## CaVPd (space group Pbcm, No. 57)
DFT (PBE) results
magnetic moment: 0.00 μB per atom

## Ru5Ir (space group R32), -2% uniaxial strain along [11-20]
DFT (PBEsol) results
calculated band gap: 0.00 eV